DFT results

We ran DFT-r2SCAN on an In atom (neighbours O at 2.05, 2.06, 2.10 and 2.11 Å; H at 2.43 Å; nearest metal Zn at 3.18 Å; 2.43 Å from the defect) at interstitial H (charge 0; as H on metal; nearest metals Zn at 1.7 Å, In at 2.4 Å, Zn at 2.7 Å, Zn at 3.0 Å and Zn at 3.8 Å) in reduced-density amorphous InGaZnO₄ (ρ = 5.53 g cm⁻³) (remark: a learned potential made the glass; the structure isn't a minimum in HSE06; this method's Ga and In couplings were 30 to 70% too small in two measured radicals; the isotropic part lacks core polarization; this form is never the stable one in HSE06) and found that its isotropic ¹¹⁵In hyperfine coupling is -117 MHz, its principal ¹¹⁵In hyperfine value (smallest in size) is -114 MHz, its principal ¹¹⁵In hyperfine value (middle in size) is -117 MHz and its principal ¹¹⁵In hyperfine value (largest in size) is -121 MHz.